Calculations on cubic lithium iodide (Fm-3m) with DFT (PBEsol) yield a νTO(Γ) of 158 1/cm. Measurements on LiI (Fm-3m) find a zone-centre TO phonon of 144 cm⁻¹ (NaCl structure).